Computed values

## amorphous In-Ga-Zn oxide (In:Ga:Zn = 5:1:6), O atom (bonded to 3 In and 1 Zn; 3.74 Å from the defect) at an O vacancy holding one H (charge +1; as H on metal; the missing O was bonded to 3 In; nearest metals In at 2.1 Å, In at 2.3 Å, In at 2.6 Å, In at 2.9 Å and In at 3.3 Å)
HSE06 on r2SCAN geometries results
remark: such values missed their lab check; a learned potential made the glass; the sign means little, as η is near 1
¹⁷O NMR quadrupolar coupling parameter C_Q: -2.14 MHz

## amorphous InGaZnO4 of low density (5.53 g/cm³), O atom (bonded to 3 In and 1 Zn; 2.57 Å from the defect) at an O vacancy holding two H (charge 0; as two H on metals; the missing O was bonded to 4 In; nearest metals In at 2.1 Å, In at 2.3 Å, In at 2.3 Å, In at 2.5 Å and Zn at 3.5 Å)
r²SCAN results
remark: such values missed their lab check; a learned potential made the glass; the structure isn't a minimum in HSE06
¹⁷O NMR quadrupolar coupling parameter C_Q: 3.15 MHz
EFG tensor asymmetry: 0.47

## amorphous oxide with a metal composition of In:Ga:Zn = 2:2:1, O atom (bonded to 1 In and 2 Ga; 2.05 Å from the defect) at interstitial H (charge +1; as a hydroxyl; nearest metals Ga at 2.4 Å, Zn at 2.5 Å, Ga at 2.5 Å, Ga at 2.8 Å and In at 2.9 Å)
HSE06 on r2SCAN geometries results
remark: such values missed their lab check; a learned potential made the glass; includes a lasting rearrangement of the glass
¹⁷O NMR quadrupolar coupling parameter C_Q: 5.23 MHz

## amorphous oxide with a metal composition of In:Ga:Zn = 2:1:3, O atom (bonded to 2 In and 1 Zn at 1.94 to 2.13 Å), defect-free quenched configuration #1
r2SCAN with semicore states results
remark: such values missed their lab check; a learned potential made the glass
¹⁷O NMR quadrupolar coupling parameter C_Q: 4.66 MHz